Calculated properties

| Compound | Space group | System | Functional | Formation energy [eV per atom] | measured |
|---|---|---|---|---|---|
| Mg2CrBi | Cmcm | - | r²SCAN+rVV10 | -0.12 | - |
| CaSn(CO3)2 | P2_1/c | - | r²SCAN+rVV10 | -1.94 | - |
| CdMn2S3 | Cc | - | r²SCAN | -1.01 | - |
| BiRuO4 | C2/c | - | r²SCAN | -1.20 | - |
| PtAu2ZrO5 | P4mm | - | r²SCAN | -1.12 | - |
| Mo2SiO5 | I4_1/amd | - | r²SCAN | -2.20 | - |
| LiI (lithium iodide) | P6_3/mmc | - | r²SCAN | -1.36 | LiI (cubic, Fm-3m): formation enthalpy -271 kJ/mol |
| Cs2Cu3AuF11 | P1 | - | r²SCAN+U | -2.04 | - |
| Au2Sn | C2/m | no spin | r²SCAN | -0.07 | - |
| BaLaSbO5 | P2_1/c | ISPIN = 1 | r²SCAN | -2.65 | - |
| Ag2TaSbO6 | R3 | - | r²SCAN+rVV10 | -1.67 | - |
| Ca3SnO4 | P2_1/m | - | r²SCAN | -2.73 | - |
| WIr2Be9 | Pmmn | - | r²SCAN | -0.33 | - |
| Sc2Zr9TiB24 | P6/mmm | - | r²SCAN | -1.04 | - |
| VO2 (vanadium(IV) oxide) | P4_2nm | - | r²SCAN | -2.63 | VO2 (P21/c): formation enthalpy -716.1 kJ/mol (298 K) |
| Mn7OF12 | P-4 | - | r²SCAN+U+rVV10 | -2.55 | - |
| ZrMnPd6 | P4/mmm | - | r²SCAN | -0.62 | - |
| CuSeS3 | P3m1 | - | r²SCAN+rVV10 | 0.00 | - |
| LaBi3O6 | P6/m | - | r²SCAN+rVV10 | -1.93 | - |
| AgInSb2 | P4_2/mmc | - | r²SCAN | 0.18 | - |
| Rb3Ni2Cl9 | P2/c | - | r²SCAN | -1.44 | - |
| Ca3LaNi2Co2N4 | Cmm2 | - | r²SCAN | -0.78 | - |
| Ga2Se (digallium selenide) | P-3m1 | - | r²SCAN+rVV10 | -0.40 | - |
| C19N | P-1 | - | r²SCAN+rVV10 | 0.04 | - |